First-principles data

dipotassium ditelluride (No. 189) by r²SCAN+rVV10 => net magnetic moment 0.0 μB per atom
Li$_{2}$MgI$_{4}$ (No. 82) by r²SCAN+rVV10 => density 3.67 g/cm³, energy above competing phases 33 meV/atom, cohesive energy 2.82 eV/atom
Ni2PtZnAl2 (P-3m1) by r2SCAN meta-GGA => volume 13 Å³ per atom
Sr$_{2}$BiI (No. 166) by DFT (PBE) => density 5.05 g/cm³, energy above competing phases -31 meV/atom, cohesive energy 3.01 eV/atom
Zr$_{3}$Fe (No. 12) by r2SCAN meta-GGA => lead of parallel spins with both orders on one structure -22.1 meV per magnetic atom, change of the lead of parallel spins for each 1% more volume -0.98 meV per magnetic atom, size of the moments with parallel spins over that in the opposed order 0.94, excess volume of parallel spins over the opposed order -0.20 %
RbYTe2 (R-3m) by HSE06 hybrid DFT => calculated least direct gap 3.00 eV
ScMgH4 (P4/mmm) by r2SCAN meta-GGA => formation energy -0.5 eV per atom
CsAg$_{2}$VTe$_{4}$ (No. 28) by DFT (PBE) => density 4.66 g/cm³, energy above competing phases 0 meV/atom, cohesive energy 3.01 eV/atom
Cs$_{2}$Pd$_{3}$Se$_{4}$ (No. 69) by HSEsol => calculated least direct gap 2.15 eV, density 5.83 g/cm³, energy above competing phases -102 meV/atom
silicon monotelluride (No. 225) by DFT (PBE) => formation energy 0.2 eV per atom
Ba$_{3}$As$_{2}$S$_{8}$ (No. 15) by HSE06 under pressure (with r²SCAN's cells and pressures) => least direct HSE06 gap's slope with the logarithm of the volume 2.89 eV
Tl2ZnCrF6 (P4/mmm) by r²SCAN+U => volume 15 Å³ per atom
Ce$_{3}$TaO$_{4}$Cl$_{6}$ (No. 176) by r²SCAN+rVV10 => calculated least direct gap 1.00 eV
FeNbMo$_{2}$Se$_{8}$ (No. 25) by r²SCAN+rVV10 => formation energy -0.7 eV per atom
Zn$_{2}$SeS (No. 122) by HSEsol => calculated band gap 2.8 eV
Li$_{2}$BaW$_{2}$O$_{8}$ (No. 147) by an optimally tuned hybrid with spin-orbit coupling => calculated band gap 8.4 eV
Y3Se4 (I-43d) by DFT (PBE) => volume 24 Å³ per atom
MgSiO$_{2}$(OH)$_{2}$ (No. 6) by an optimally tuned hybrid => calculated band gap 8.8 eV
Pb$_{3}$(CO$_{3}$)$_{2}$F$_{2}$ (No. 8) by HSE06 hybrid DFT => calculated least direct gap 5.30 eV
MgZnGe2P4 (I-4) by HSEsol => volume 21 Å³ per atom
Sr$_{2}$AgBi (No. 225) by r2SCAN meta-GGA => net magnetic moment 0.0 μB per atom
Sr$_{2}$HgF$_{6}$ (No. 164) by r2SCAN meta-GGA => volume 16 Å³ per atom
BAsS$_{4}$ (No. 82) by HSE06 hybrid DFT => calculated band gap 2.3 eV
potassium chromium disulfide (No. 227) by DFT (PBE) => density 3.17 g/cm³, energy above competing phases 91 meV/atom, cohesive energy 3.64 eV/atom